Calculated properties

compound, system, method, remark, result
sinoite (disilicon dinitride oxide), "aluminum–phosphorus complex (AlSi–PSi), charge -1, spin 1/2, about C1 symmetry, nucleus: Al with 1 O at 1.78 Å and 3 N at 1.82 to 1.84 Å, part of the defect, 2.9 Å from the atom with the most spin", DD-PBE0 on HSE06 geometries, this charge is never the stable one; the isotropic part lacks core polarization, isotropic ²⁷Al hyperfine coupling a -10.4 MHz; axial ²⁷Al hyperfine coupling b (A∥ = a + 2b) 0.31 MHz
"(001) face of silicon (2×1 structure, rest of the surface covered with H)", "band of the Si-B stretch of BH2 bonded to two Si (one mode per cell) at the reacting site after the step BH3(g) → BH2* + H* (at neighbouring atoms of two dimers in one row (bare Si and bare Si)), slab model with a cell area of 2.4 nm²", r2SCAN+rVV10, the product may have lower forms, harmonic wavenumber 724 cm-1; harmonic wavenumber with D in place of H 665 cm-1